| Compound | Case | Method | Remark | Result |
|---|---|---|---|---|
| α-cristobalite SiO2(101) at a single-silanol coverage of 4.9 groups/nm² | etch step (*O)3Sn(OH) + HF(g) + H2O(g) → (*O)3SnF + H2O(g) + H2O(g) (HF replacing OH, with H2O as the proton's relay; Sn in place of the reacting Si atom), cell area 1.63 nm² | rev-vdW-DF2//r2SCAN+rVV10 | r2SCAN+rVV10 missed its lab check on barriers; a barrierless path may exist; a higher saddle may lie on the way; the saddle covers only a later part of the step; the saddle covers only part of the step | reverse barrier (from the adsorbed products) 0.13 eV |
| Re(0001) with 8.6 O/nm² on the terrace | etch step *ReO + *O → ReO2(g) (the Re is an adatom, and takes O from the terrace), 1.05 nm² supercell | rev-vdW-DF2//r2SCAN+rVV10 | not checked against measurements; a structure isn't fully relaxed | reverse barrier (from the adsorbed products) 0.47 eV |
| SiO2 on Si(001) | Si dangling bond (backed by three Si, a centre of the Pb family) near the interface, 0.9 Å into the Si from interface 1, total charge +1, reaction: Si-H + H on an anion → bare Si + H2 | r²SCAN | one path at one site in one model; the H2 is bound to the site; may include a change elsewhere in the stack; the same calculation in HSE06 missed its lab check | reverse barrier 0.40 eV |
| clean strained Si(001)-(2×1), ε∥ = −1.5% | reaction In (second layer) + Si (top layer) → In (top layer) + Si (second layer) (direct exchange between the top two layers; the two bonded atoms swap places directly, with no adatom or vacancy to help), 2.29 nm² supercell | r2SCAN+rVV10 | not checked against measurements; its electronic state is in doubt; the surface rearranged as it relaxed | reverse barrier 1.57 eV |
| (110)-oriented rutile TiO2 with a bare surface | etch step *TiBr + HBr(g) → *TiBr-Br + H (on 1 O) (HBr splitting its H-Br bond; once the site has reacted with 1 HBr), 1.15 nm² supercell | r2SCAN+rVV10 | not checked against measurements; a barrierless path may exist; a higher saddle may lie on the way; a lower path may exist; other bonds change too; sensitive to the slab's thickness; the product isn't quite the equation's; the saddle covers only a later part of the step; the saddle covers only part of the step | reverse barrier 0.37 eV |
| Ge3≡Ge• dangling bond near the HfO2/Ge(001) interface | 0.7 Å into the Ge from interface 2, the lower (001) face of Ge against HfO2, total charge 0, reaction: Ge• + H2 → Ge-H + H | LC-ωPBE | one path at one site in one model; the released atom ends up bonded, not free; an end point may not be fully relaxed; may include a change elsewhere in the stack; more than one step, with one saddle converged; not checked against measurements | reverse barrier 0.67 eV |
| dangling bond on a silicon atom with two Si and one O nearest neighbors, in the vicinity of the interface of the Si(001)/SiO2/HfO2 stack | 0.5 Å into the Si from interface 4, the lower (001) face of Si against SiO2, total charge 0, reaction: Si-H → bare Si + H on a nearby anion | r²SCAN | one path at one site in one model; the end is hardly a minimum; the products have a lower arrangement; the same calculation in HSE06 missed its lab check | reverse barrier 0.01 eV; reaction energy (final less initial state) 2.63 eV |
| 2×1-reconstructed Si(001) with unrebonded SB steps, otherwise H-terminated | reaction CH3* + H* → CH4(g) (recombinative desorption) at two neighbouring atoms of a step's edge (Ge-CH3 and Ge-H), 4.73 nm² supercell | RPBE//r2SCAN+rVV10 | r2SCAN+rVV10 missed its lab check on barriers; a spin crossing wasn't calculated; a state with two lone dangling bonds may have a lower, spin-polarized form; its electronic state is in doubt | reverse barrier (from the adsorbed products) 1.55 eV |
| O vacancy in the vicinity of the a-In2O3/a-HfO2 interface | 1.0 Å into the amorphous HfO2 from interface 1, total charge 0, reaction: the O vacancy + H2 → 2 H on its cations | r2SCAN+rVV10 | one path at one site in one model; an end point may not be fully relaxed; may include a change elsewhere in the stack; more than one step, with one saddle converged; the path dips below its end; not checked against measurements | reverse barrier 1.28 eV |
| fluorine-passivated germanium (111) surface | reaction H2(g) + F* → H* + HF(g) (exchange with a surface group; the two bonds swap partners) at a surface Ge atom, 1.25 nm² supercell | rev-vdW-DF2//r2SCAN+rVV10 | not checked against measurements; a state may be no true minimum | reverse barrier (from the adsorbed products) 1.56 eV |
| near-interface trivalent silicon (two Si back bonds, one O back bond), HfO2 on Si(001) | 0.6 Å into the Si from interface 2, the lower (001) face of Si against HfO2, total charge 0, reaction: Si• + NH3 → Si-NH2 + H | r²SCAN | one path at one site in one model; the bonds that change differ from those named; the released atom ends up bonded, not free; not checked against measurements | reverse barrier 0.54 eV |
| H-terminated Si(111) with one H per top-layer Si atom | etch step (*Si)GeBr3 + H(g) → *Si• + GeHBr3(g) (H• breaking the last Ge-Si back bond, from the Ge side), 1.15 nm² supercell | HSE06-D3(BJ)//r2SCAN+rVV10 with a ωB97M-V cluster correction | r2SCAN+rVV10 missed its lab check on barriers; its electronic state is in doubt; semilocal DFT tends to lower or remove radicals' barriers; the saddle covers only a later part of the step; the saddle covers only part of the step | reverse barrier (from the adsorbed products) 0.95 eV |
| a Ga dangling bond (backed by three N) near the interface of Si3N4 on the polar faces of GaN | 0.6 Å into the GaN from interface 1, the Ga face, (0001), of GaN against Si3N4, total charge 0, reaction: Ga• + H2 → Ga-H + H | r2SCAN+rVV10 | one path at one site in one model; a route with other bond changes is lower; the released atom ends up bonded, not free; an end point may not be fully relaxed; not checked against measurements | reverse barrier 0.30 eV |
| regular Al-O bond near the interface of Al2O3 on As-terminated In0.5Ga0.5As(001) | 1.0 Å into the amorphous Al2O3 from interface 1, the upper As-terminated (001) face of In0.5Ga0.5As against Al2O3, total charge 0, reaction: Al-O + H2O → Al-OH + H-O | RPBE | one path at one site in one model; the bonds that change differ from those named; not checked against measurements | reverse barrier 2.46 eV |
| O vacancy near the interface of amorphous HfO2 on monolayer WS2 | 1.1 Å into the amorphous HfO2 from interface 1, total charge +2, reaction: H in the O vacancy + H on a nearby anion → the vacancy + H2 | HSE06+D3(BJ) | one path at one site in one model; may include a change elsewhere in the stack; not checked against measurements | reverse barrier 1.24 eV |
| threefold-coordinated Si atom bonded to two Ge and one Si close to the interface between a HfO2/SiO2 bilayer and Si0.75Ge0.25(001) epitaxially strained to Si | 0.6 Å into the Si0.75Ge0.25 from interface 4, the lower (001) face of Si0.75Ge0.25 against SiO2, total charge +1, reaction: Si-H → bare Si + H in a nearby bond | r²SCAN | one path at one site in one model; the same calculation in HSE06 missed its lab check | reverse barrier 0.73 eV |